Computed values

Sb2Te2S (R-3m) by r²SCAN+D4 → net magnetic moment μ 0.00 μ_B/atom
LiSi₂P₃ (Cc) by HSE06 with spin-orbit coupling → n-side electron DOS mass 0.42 m₀, calculated excess of the smallest direct bandgap over the fundamental bandgap 0.08 eV